First-principles data

Within scalar-relativistic CCSD(T), an isolated neutral Al–Hg atom pair (zero of energy at infinitely separated atoms, lowest electronic state obtained) (remark: not checked against measurements) is found to have an interaction energy at a separation of 2 Å of 1.994 eV, an interaction energy at a separation of 2.2 Å of 0.675 eV, an interaction energy at a separation of 2.4 Å of 0.113 eV and an interaction energy at a separation of 2.6 Å of -0.111 eV.